1. SnS2, sheet, +3% biaxial strain in its plane: DFT-PBEsol avg. NN distance rNN 2.599 Å, thickness between the outermost atoms 2.870 Å, min. Sn–1NN distance 2.599 Å, d_max from Sn to its first coordination shell 2.599 Å
2. tetragonal ordered Al0.25In0.5Ga0.25As (P-42m), +1.6% uniaxial strain along [001], other dimensions held: DFT-r2SCAN avg. NN distance rNN 2.527 Å, min. Al–1NN distance 2.490 Å, d_max from Al to its first coordination shell 2.490 Å
3. TaNbN2 (P-6m2), +1.8% shear strain between [1-100] and [0001]: DFT-PBEsol avg. NN distance rNN 2.176 Å, min. Ta–1NN distance 2.174 Å, d_max from Ta to its first coordination shell 2.211 Å
4. delta-Pd2Al3 (P-3m1), +3% biaxial strain in the (11-20) plane, other dimensions held: DFT-PBEsol avg. NN distance rNN 2.591 Å, min. Pd–1NN distance 2.582 Å, d_max from Pd to its first coordination shell 3.003 Å
5. rhombohedral Mg2Pt3O8 (R-3m), +3% biaxial strain in the (10-10) plane, other dimensions held: DFT-PBEsol avg. NN distance rNN 2.055 Å, min. O–1NN distance 2.007 Å, d_max from O to its first coordination shell 2.263 Å
6. trigonal ordered Ga0.625Al0.375N (P3m1), +1% uniaxial strain along [1-100], other dimensions held: DFT-PBEsol avg. NN distance rNN 1.922 Å, min. Al–1NN distance 1.900 Å, d_max from Al to its first coordination shell 1.923 Å
7. ZrSnS2Se2, free-standing 2D crystal, +2.4% biaxial strain in its plane: DFT-PBE avg. NN distance rNN 2.658 Å, thickness between the outermost atoms 3.211 Å, min. Zr–1NN distance 2.628 Å, d_max from Zr to its first coordination shell 2.720 Å
8. WMoSiN (Pmm2), +3% uniaxial strain along [010], other dimensions held: DFT-PBE avg. NN distance rNN 2.296 Å, min. Mo–1NN distance 2.201 Å, d_max from Mo to its first coordination shell 2.201 Å
9. fluorite-type SrCl2, +2% biaxial strain in the (001) plane, other dimensions held: DFT-PBEsol avg. NN distance rNN 3.031 Å, min. Sr–1NN distance 3.031 Å, d_max from Sr to its first coordination shell 3.031 Å
10. hexagonal TiPdGe (P-62m), -1.5% biaxial strain in the (0001) plane, other dimensions held: DFT-PBE avg. NN distance rNN 2.553 Å, min. Pd–1NN distance 2.467 Å, d_max from Pd to its first coordination shell 2.516 Å
11. cubic TaNiSi (F-43m), on the lattice of VNiSi: DFT-PBEsol avg. NN distance rNN 2.347 Å, average of the 4 shortest interatomic distances from the Ta site 2.347 Å
12. In2GaAlO6 (Cm), on the lattice of Sc2GaAlO6: DFT-PBEsol avg. NN distance rNN 1.919 Å, average of the 6 shortest interatomic distances from the In site 2.162 Å
13. cubic HfNiGe (F-43m), on the lattice of HfNiSn: DFT-PBEsol avg. NN distance rNN 2.615 Å, average of the 4 shortest interatomic distances from the Ge site 2.615 Å
14. tetragonal CSi3 (P-4m2), +2.25% shear strain between [100] and [001]: DFT-PBEsol avg. NN distance rNN 2.044 Å, min. Si–1NN distance 1.969 Å, d_max from Si to its first coordination shell 2.285 Å
15. trigonal Ge2BiGaTe5 (P3m1), +3% uniaxial strain along [1-100], other dimensions held: r2SCAN+rVV10 (remark: doubtful: the cells may differ in a second way, such as a distortion that only some of them made, so their differences needn't come from the stated change) avg. NN distance rNN 2.853 Å, min. Ga–1NN distance 2.734 Å, d_max from Ga to its first coordination shell 3.479 Å
16. hexagonal ReSTe (P63mc), on the lattice of WSTe: PBE+D3(BJ) avg. NN distance rNN 2.503 Å, average of the 6 shortest interatomic distances from the Re site 2.570 Å
17. trigonal SnSSe (P-3m1), -2.4% biaxial strain in the (0001) plane, other dimensions held: PBE+D3(BJ) avg. NN distance rNN 2.615 Å, min. Se–1NN distance 2.678 Å, d_max from Se to its first coordination shell 2.678 Å
18. cubic BP (F-43m), on the lattice of BAs: DFT-PBEsol avg. NN distance rNN 2.069 Å, average of the 4 shortest interatomic distances from the P site 2.069 Å
19. trigonal InAl2P3 (P3m1), +1.2% shear strain between [0001] and [1-100]: DFT-PBE avg. NN distance rNN 2.408 Å, min. In–1NN distance 2.506 Å, d_max from In to its first coordination shell 2.571 Å
20. rhombohedral ScInGaAlS6 (R3), -1.5% biaxial strain in the (11-20) plane, other dimensions held: DFT-PBE avg. NN distance rNN 2.442 Å, min. Ga–1NN distance 2.421 Å, d_max from Ga to its first coordination shell 2.548 Å
21. Ca3SnI8 (P3m1), on the lattice of Pb3SnI8: rev-vdW-DF2 avg. NN distance rNN 3.170 Å, average of the 6 shortest interatomic distances from the Ca site 3.154 Å
22. wurtzite AlN (P63mc), -2.4% biaxial strain in the (0001) plane, other dimensions held: DFT (LDA) avg. NN distance rNN 1.847 Å, min. Al–1NN distance 1.847 Å, d_max from Al to its first coordination shell 1.868 Å
23. ZrSn2S5Se, free-standing 2D crystal, on the lattice of Sn2GeS5Se: DFT-PBE avg. NN distance rNN 2.533 Å, thickness between the outermost atoms 3.160 Å, average of the 6 shortest interatomic distances from the Zr site 2.613 Å
24. trigonal Co4Cu3 (P3m1), +3% shear strain between [1-100] and [11-20]: DFT-PBEsol avg. NN distance rNN 2.414 Å, min. Cu–1NN distance 2.438 Å, d_max from Cu to its first coordination shell 2.548 Å
25. tetragonal CaMgNH (I41md), +1.5% biaxial strain in the (100) plane, other dimensions held: DFT-PBE avg. NN distance rNN 2.232 Å, min. Ca–1NN distance 2.323 Å, d_max from Ca to its first coordination shell 2.733 Å
26. B2 RuAl, +2.4% biaxial strain in the (001) plane, other dimensions held: DFT-PBEsol avg. NN distance rNN 2.619 Å, min. Al–1NN distance 2.619 Å, d_max from Al to its first coordination shell 2.619 Å
27. tetragonal ordered PbHf0.5Zr0.5O3 (P4/mmm), on the lattice of Pb2HfTiO6: DFT-PBE avg. NN distance rNN 2.195 Å, average of the 6 shortest interatomic distances from the Zr site 2.037 Å
28. tetragonal EuNi2As2 (I4/mmm), +1.6% biaxial strain in the (001) plane, other dimensions held: DFT-PBE avg. NN distance rNN 2.563 Å, min. As–1NN distance 2.390 Å, d_max from As to its first coordination shell 2.390 Å
29. 4H-BaMnO3, +3% biaxial strain in the (11-20) plane, other dimensions held: DFT-PBEsol (remark: not the ground state) avg. NN distance rNN 2.109 Å, min. Mn–1NN distance 1.913 Å, d_max from Mn to its first coordination shell 1.984 Å
30. YLuO3 (R32), +2% biaxial strain in the (11-20) plane, other dimensions held: DFT-PBE avg. NN distance rNN 2.247 Å, min. O–1NN distance 2.234 Å, d_max from O to its first coordination shell 2.408 Å
31. TaNbC2 (Cm), on the lattice of TaNbN2: DFT-PBE avg. NN distance rNN 2.201 Å, average of the 6 shortest interatomic distances from the C site 2.214 Å
32. monoclinic InSbOF5 (C2/m), +2.25% shear strain between [001] and [010]: DFT-PBEsol avg. NN distance rNN 1.983 Å, min. F–1NN distance 1.907 Å, d_max from F to its first coordination shell 2.209 Å